Calculations on Y5SbAs4 (space group I4/m) with r2SCAN+rVV10 yield a states at the Fermi level per eV per atom of its element (Y 4d) of 0.095, a states at the Fermi level per eV per atom of its element (Sb 5s) of 0.00, a states at the Fermi level per eV per atom of its element (Sb 5p) of 0.10, a states at the Fermi level per eV per atom of its element (As 4s) of 0.00 and a states at the Fermi level per eV per atom of its element (As 4p) of 0.071. With r²SCAN, we obtain for AgIr₃La₂Sb₄ (space group P4̄m2) a states at the Fermi level per eV per atom of its element (La 5d) of 0.49, a states at the Fermi level per eV per atom of its element (La 4f) of 0.11, a states at the Fermi level per eV per atom of its element (Ir 5d) of 0.47, a states at the Fermi level per eV per atom of its element (Ag 4d) of 0.070, a states at the Fermi level per eV per atom of its element (Sb 5s) of 0.046 and a states at the Fermi level per eV per atom of its element (Sb 5p) of 0.26. With r²SCAN, we obtain for Al₄ZnAu₃La₂ (space group P4̄m2) a states at the Fermi level per eV per atom of its element (La 5d) of 0.91, a states at the Fermi level per eV per atom of its element (La 4f) of 0.088, a states at the Fermi level per eV per atom of its element (Au 5d) of 0.088, a states at the Fermi level per eV per atom of its element (Zn 3d) of 0.012 and a states at the Fermi level per eV per atom of its element (Al 3p) of 0.39. Calculations on Al₂Pt₃Ba (space group P6/mmm) with r²SCAN yield a states at the Fermi level per eV per atom of its element (Ba 5d) of 0.57, a states at the Fermi level per eV per atom of its element (Pt 5d) of 0.16 and a states at the Fermi level per eV per atom of its element (Al 3p) of 0.26. With r²SCAN, we obtain for ScY₂ (space group C2/m) a states at the Fermi level per eV per atom of its element (Y 4d) of 0.66 and a states at the Fermi level per eV per atom of its element (Sc 3d) of 0.84. With r²SCAN, we obtain for La3Ga2Si (space group Pnma) a states at the Fermi level per eV per atom of its element (La 5d) of 0.73, a states at the Fermi level per eV per atom of its element (La 4f) of 0.060, a states at the Fermi level per eV per atom of its element (Ga 4s) of 0.012, a states at the Fermi level per eV per atom of its element (Ga 4p) of 0.37 and a states at the Fermi level per eV per atom of its element (Si 3p) of 0.14. With r²SCAN, we obtain for Fe2Ni5Pt2 (space group C2/m) a states at the Fermi level per eV per atom of its element (Fe 3d) of 0.63, a states at the Fermi level per eV per atom of its element (Ni 3d) of 0.77 and a states at the Fermi level per eV per atom of its element (Pt 5d) of 0.36. With r²SCAN, we obtain for InBiSbO₆ (space group P4₂nm) a states at the Fermi level per eV per atom of its element (Bi 6s) of 0.56, a states at the Fermi level per eV per atom of its element (Bi 6p) of 0.011, a states at the Fermi level per eV per atom of its element (In 5s) of 0.010, a states at the Fermi level per eV per atom of its element (In 5p) of 0.020, a states at the Fermi level per eV per atom of its element (Sb 5s) of 0.017 and a states at the Fermi level per eV per atom of its element (Sb 5p) of 0.025. Calculations on TaH (space group Cccm) with r²SCAN yield a states at the Fermi level per eV per atom of its element (Ta 5d) of 0.38 and a states at the Fermi level per eV per atom of its element (H 1s) of 0.002. Calculations on Ni₂CaO₄ (space group Pnma) with r2SCAN+U yield a states at the Fermi level per eV per atom of its element (Ca 3d) of 0.044, a states at the Fermi level per eV per atom of its element (Ni 3d) of 0.28 and a states at the Fermi level per eV per atom of its element (O 2p) of 0.32. Calculations on Ga₄AgCu (space group P4/mmm) with r²SCAN yield a states at the Fermi level per eV per atom of its element (Cu 3d) of 0.080, a states at the Fermi level per eV per atom of its element (Ag 4d) of 0.057, a states at the Fermi level per eV per atom of its element (Ga 4s) of 0.084 and a states at the Fermi level per eV per atom of its element (Ga 4p) of 0.26. Calculations on Nb₂BiO₆ (space group C2/m) with r²SCAN yield a states at the Fermi level per eV per atom of its element (Bi 6s) of 0.001, a states at the Fermi level per eV per atom of its element (Bi 6p) of 0.16, a states at the Fermi level per eV per atom of its element (Nb 4d) of 0.42 and a states at the Fermi level per eV per atom of its element (O 2p) of 0.023.